- W (110), bare, reaction Mo(PhEt)2 → C16H19Mo* + H* (by C-H scission; Mo(PhEt)2 = bis(ethylbenzene)molybdenum) at a full inhibitor layer of acetylacetone (enol) (bound by Hacac → C5H7O2* + ½ H2; 2.7 per nm²), less one molecule per cell,, at a gas pressure of 10 Pa, in a 1.48 nm² simulation cell: transition-state theory on rev-vdW-DF2//r²SCAN+rVV10 (remark: not checked against measurements; assumes that the H is carried off; with estimated vibrations) log10 of net reaction events per site per second at 150 °C, disregarding competing reactions 4.2, log10 of net reaction events per site per second at 250 °C, disregarding competing reactions 4.1, log10 of net reaction events per site per second at 350 °C, disregarding competing reactions 4.0
- HfZrO4 (hafnium zirconium oxide) in No. 7, H interstitial adjacent to O-site F, polar orthorhombic phase, Hf and Zr in alternate (001) planes, charge -1, spin 1/2, on the O site with 1 Hf and 2 Zr at a mean 2.11 Å, about C1 symmetry, nucleus: F with 2 Hf at 2.08 to 2.68 Å, 1 H at 2.10 Å, 2 Zr at 2.15 to 2.50 Å and 1 O at 2.38 Å, part of the defect, 2.15 Å from the atom with the most spin: DFT-HSE06 (remark: this charge is never the stable one) spin density integrated over the atom's Voronoi cell 0.042 electrons, integrated p spin density inside the atomic PAW sphere 0.006 electrons